DFT results

Crystal  Symmetry  System  Theory  Remark  Result
La5Si2Sb  Fmmm, no. 69  -  HSE06 hybrid DFT  -  N(E) within ~0.4 eV of E_F 1.013 states/eV per atom
ReNi4  I4/m, no. 87  -  HISS+SOC  -  N(E) within ~0.4 eV of E_F 0.385 states/eV per atom
Pd2Co8Ni  C2/m, no. 12  -  DFT (PBEsol)  -  N(E) within ~0.4 eV of E_F 1.046 states/eV per atom; spin polarization ratio near the Fermi energy -64.83 %; largest single-site spin moment (m_max) 1.772 μ_B
RhAl3  P42/mnm  neutral Al vacancy (8-fold site), 32-atom cell  rev-vdW-DF2  -  N(E) within ~0.4 eV of E_F 0.289 states/eV per atom
Mg2ZrRh  P4mm, no. 99  neutral Mg vacancy defect (12-fold site), calculated in a cell of 32 atoms  DFT-LDA  -  N(E) within ~0.4 eV of E_F 0.726 states/eV per atom
WNi2  P6/mmm  -  AM05  -  N(E) within ~0.4 eV of E_F 1.041 states/eV per atom
Nb3Cr  Fm-3m, no. 225  neutral Nb-on-Cr antisite, calculated in a cell of 32 atoms  DFT-LDA  -  N(E) within ~0.4 eV of E_F 1.279 states/eV per atom
Y2Rh3Cu  R-3m, no. 166  -  DFT (PBEsol)  -  N(E) within ~0.4 eV of E_F 0.740 states/eV per atom
Hf5Zr3C8  P3m1, no. 156  substitutional Ta impurity at the Zr site (site 2 of 3), 1 of 9 replaced  DFT (PBEsol)  doubtful  N(E) within ~0.4 eV of E_F 0.210 states/eV per atom
Zr3Pd2Zn  P4mm, no. 99  neutral Pd vacancy defect (14-fold site), calculated in a cell of 24 atoms  r2SCAN meta-GGA  -  N(E) within ~0.4 eV of E_F 0.774 states/eV per atom
ScIrSn  P4/nmm, no. 129  -  DFT (PBEsol)  -  N(E) within ~0.4 eV of E_F 0.378 states/eV per atom
TaNb3Al12  P2/m, no. 10  substitutional Ge impurity at the Al site (site 1 of 6), 1 of 24 replaced  optB86b-vdW  -  N(E) within ~0.4 eV of E_F 0.215 states/eV per atom
Ge3SiC4  Pm  Sn substituting for Si, 1 in 4  HSE06 hybrid DFT  -  N(E) within ~0.4 eV of E_F 0.186 states/eV per atom
Ca3PtZn3  P-1, no. 2  -  r2SCAN meta-GGA  -  N(E) within ~0.4 eV of E_F 0.562 states/eV per atom
CaNi2SiAs  I4mm, no. 107  neutral native As interstitial, calculated in a cell of 25 atoms  TASK  -  N(E) within ~0.4 eV of E_F 0.410 states/eV per atom
Hf3VN4  R-3m  -  r2SCAN+D3(BJ)  -  N(E) within ~0.4 eV of E_F 0.409 states/eV per atom
Hf4NbC5  C2/m, no. 12  substitutional Zr impurity at the Hf site (site 1 of 2), 1 of 12 replaced  r2SCAN+SOC  -  N(E) within ~0.4 eV of E_F 0.199 states/eV per atom
Ir3S8  R-3  -  r2SCAN meta-GGA  -  N(E) within ~0.4 eV of E_F 0.232 states/eV per atom
CaIn2SnTe4  P2/m, no. 10  substitutional Pb impurity at the In site (site 2 of 2), 1 of 8 replaced  SCAN  -  N(E) within ~0.4 eV of E_F 0.392 states/eV per atom
AgSnBi  R-3m, no. 166  neutral Sn vacancy defect, calculated in a cell of 24 atoms  vdW-DF-cx  -  N(E) within ~0.4 eV of E_F 0.300 states/eV per atom
UNi2Al3  Cmmm, no. 65  substitutional Zr impurity at the U site, 1 of 6 replaced  r2SCAN meta-GGA  doubtful  N(E) within ~0.4 eV of E_F 0.587 states/eV per atom; spin polarization ratio near the Fermi energy 33.19 %; net spin magnetic moment per cell 10.31 μ_B; largest single-site spin moment (m_max) 2.219 μ_B
Sr2Rh5Zn5  Pmmm  neutral Rh vacancy (next to 3 Rh and 5 Zn), 24-atom cell  SOGGA  -  N(E) within ~0.4 eV of E_F 0.604 states/eV per atom
Ni6ZnGa8  R-3  neutral Ga vacancy (6-fold site), 30-atom cell  HSE06 hybrid DFT  -  N(E) within ~0.4 eV of E_F 0.293 states/eV per atom
Nb2MoNi  P4/mmm, no. 123  substitutional vanadium impurity at the Nb site, 1 of 16 replaced  DFT (PBEsol)  -  N(E) within ~0.4 eV of E_F 0.870 states/eV per atom